Within DFT-HSE06, Mg2Zn4Se5S (P1, no. 1) is found to have a calculated direct gap E_g,dir of 2.681 eV and a directional harmonic mean hole mass ⟨1/m_h*⟩⁻¹ of 0.383 m₀.
Within PBE0, body-centered cubic silver phosphate is found to have a calculated band-gap energy of 2.51 eV.
Within LAK, intermetallic Ti3Mn8Al (P3m1, no. 156) is found to have a N(E) within ~0.4 eV of E_F of 1.020 states/eV per atom.
SnNb2O6 (tin niobate) (C2/c, no. 15) was studied in DFT-r2SCAN, where its shortest O nearest-neighbour distance equals 1.838 angstrom and its longest O bond length in the first coordination shell equals 2.198 angstrom.
intermetallic YSc2Pd3 (P4/mmm, no. 123) ((001) in-plane biaxial strain of +0.8%) was studied in DFT-r2SCAN, where its lattice parameter a equals 3.370 angstrom, its lattice parameter c equals 10.16 angstrom, its density ρ equals 7.167 g/cm³, its average nearest-neighbor distance equals 2.878 angstrom, its shortest Pd nearest-neighbour distance equals 2.830 angstrom and its longest Pd bond length in the first coordination shell equals 3.370 angstrom.
BaV4O9 (barium vanadium oxide) (Pmmn, no. 59) was studied in CHGNet 0.3.0 (machine-learned potential) (remark: without LO-TO splitting), where its top zone-centre optical mode equals 791 1/cm.
Within r2SCAN+D3(BJ), C2H4N2Se2 (P21/c, no. 14) (remark: doubtful) is found to have a directional harmonic mean hole mass ⟨1/m_h*⟩⁻¹ of 1.276 m₀.
Within r2SCAN+SOC, intermetallic TaRu3 (Pm-3m, no. 221) is found to have a N(E) within ~0.2 eV of E_F of 1.055 states/eV per atom and a mean magnitude of the group velocity on the Fermi surface of 4.988 10⁵ m/s.
Within AM05, intermetallic Pu4LaCo3 (I4/mcm, no. 140) (remark: doubtful) is found to have a total magnetic moment per atom of 2.42 Bohr magnetons per atom.
Zn5HgS6 (zinc mercury sulfide) (P1, no. 1) (cell parameters taken from Zn5HgSe6) was studied in DFT-HSE06, where its calculated band-gap energy equals 2.28 eV.
Within SCAN0, Hg2Cd4S3Se3 (P3m1, no. 156) (at 2 GPa) is found to have a calculated direct gap E_g,dir of 1.800 eV.
Within HLE17, Be3HgSe4 (beryllium mercury selenide) (P-43m, no. 215) is found to have a directional harmonic mean hole mass ⟨1/m_h*⟩⁻¹ of 0.413 m₀.
Within DFT-r2SCAN, Ca3La6BC2Ga3 (C2/m, no. 12) is found to have a ΔH_f of -0.23 eV per atom.
intermetallic MgNbRuAl (F-43m, no. 216) was studied in N12 (remark: without LO-TO splitting), where its top zone-centre optical mode equals 369 1/cm.
Ba3OS2 (P-3m1, no. 164) (P-3m1 ordering, 17% unlike pairs) was studied in SevenNet-l3i5 (machine-learned potential), where its volume per atom equals 29.2 Å³/atom.
Within DFT-r2SCAN, BaLaNiSbO6 (Cm, no. 8) (at 8 GPa) (remark: doubtful) is found to have a CBM effective mass of 1.03 m₀.